[r2SCAN] tetragonal MgInGaTe4 in I-4: energy of formation = -0.62 eV/atom